Crystal, Space group, System, Functional, Remark, Result
BaNPTi, "P4/nmm, tetragonal", -, MACE-MPA-0 (machine-learned potential), -, volume 20.4 Å³/atom
H5NiSr2, "I4mm, tetragonal", "neutral V_H (site 2 of 2), 32-site supercell", DFT-PBEsol, -, density of states within about 0.4 eV of the Fermi level 0.206 states/eV per atom; spin polarisation near the Fermi level 0.62 %; net spin moment of the cell 0.927 μB; largest spin moment on one atom 0.371 μB
AgRh3Sb4Sr2, "P-4m2, tetragonal", "neutral V_Sr, 30-site supercell", DFT-PBEsol, -, density of states within about 0.4 eV of the Fermi level 0.603 states/eV per atom
ScNi2Ga, Fm-3m, "(110) surface, 4.2 Å film", DFT-PBEsol, -, work function 3.54 eV
BiO8SbSc2, "Cmmm, orthorhombic", -, SevenNet-0 (machine-learned potential), -, bulk modulus 150 GPa
Sc3Pd2Ge4, C2/m, -, DFT-r2SCAN, -, lattice constant a 10.55 Å; lattice constant b 4.079 Å; lattice constant c 7.940 Å
Al2InNP2, "Imm2, orthorhombic", "neutral V_Al, 30-site supercell", r2SCAN+D3(BJ), -, net spin moment of the cell 1 μB; largest spin moment on one atom 0.348 μB
Cd7HgS7Se, "Cm, monoclinic", "Al_Cd (site 4 of 5), 1-in-14 replacement", DFT-r2SCAN, -, substitution energy -0.06 eV
cadmium oxide (CdO), "R3m, rhombohedral", "N_O (site 1 of 3), 1-in-12 replacement", DFT-PBEsol, "doubtful: the moment doesn't fit the electron count, so bands are partly filled on this k-mesh", net spin moment of the cell 0.883 μB; largest spin moment on one atom 0.405 μB
Se8V3W, "Cm, monoclinic", -, rev-vdW-DF2, -, lattice constant a 12.63 Å; lattice constant b 3.318 Å; lattice constant c 11.52 Å; density 6.739 g/cm³; mean distance to the nearest neighbour 2.487 Å; β of the conventional cell 98.72 °
KNaGe2As2, P3m1, -, PET-OMAD-S (machine-learned potential), without LO-TO splitting, highest zone-center phonon frequency 261 cm-1
RuSc4Zn(101) surface, "P4/mmm, tetragonal", t_film = 12.4 Å, optB88-vdW, doubtful: it includes the strain energy of another functional's geometry, surface energy 1.74 J/m2
InGa3Al4Sb8, C2, -, DFT-HSE06, -, formation energy -0.26 eV/atom
cubic indium nitride, -, "Ni_In, x_Ni = 12.5%", DFT-r2SCAN, -, net spin moment of the cell 3 μB; largest spin moment on one atom 1.786 μB
TaWMo2S8, Pm, "neutral S vacancy (site 5 of 8), 24-atom cell, from the pure elements", optB88-vdW, doubtful: it includes the strain energy of another functional's geometry, formation energy 3.55 eV
AlO3V(100) surface, "P21/m, monoclinic", t_film = 19.6 Å, r2SCAN+D3(BJ), not the ground state, surface energy 1.85 J/m2
WC-type niobium nitride, -, "Fe_Nb, 1-in-18 replacement", DFT-r2SCAN, -, density of states within about 0.4 eV of the Fermi level 0.141 states/eV per atom; spin polarisation near the Fermi level 17.68 %; net spin moment of the cell 2.783 μB; largest spin moment on one atom 3.046 μB
Fe5O8, C2/m, "(110) surface, 14.3 Å film", DFT-HSE06, "doubtful: the run may have ended in a false, metastable or unconverged electronic or spin state", net magnetic moment 1.44 μB/atom
Na2TlPO4, I-42m, -, DFT-HSE06, -, lattice constant a 5.620 Å; lattice constant c 7.486 Å; density 4.850 g/cm³; mean distance to the nearest neighbour 1.907 Å; shortest distance between two atoms 1.549 Å
CuGaO4Si, "I212121, orthorhombic", "neutral V_Cu, 28-site supercell", PBEsol+DMFT, -, largest lasting moment of a d shell in the paramagnet 0.002 μB; largest instantaneous moment of a d shell 0.146 μB
IrLa(10-10) surface, "P63/mmc, hexagonal", t_film = 7.7 Å, TM, -, work function 2.15 eV
GeO4Si(001) surface, "P21/c, monoclinic", t_film = 7.0 Å, AM05, doubtful: it includes the strain energy of another functional's geometry, surface energy 1.84 J/m2
NbTe8Zr3, "R-3m, rhombohedral", -, BEEF-vdW, -, volume 32.1 Å³/atom
Ba2LaO6Ru, "P-1, triclinic", "Ge_O (site 2 of 3), 1-in-18 replacement", DFT-r2SCAN, not the ground state; doubtful: two programs disagree under PBEsol, theoretical widest gap near the Fermi level 0.348 eV